Computed values

- Sr$_{2}$NiTaO$_{6}$ in I4/m: r2SCAN+U bulk modulus divided by modulus of rigidity 2.02, longitudinal elastic wave velocity (v$_{l}$) 6.13 km/s, shear sound velocity 3.35 km/s, mean acoustic wave velocity 3.73 km/s, Debye temperature θ$_{D}$ 485 K, glass limit of κ$_{lat}$ 1.4 W/(m·K)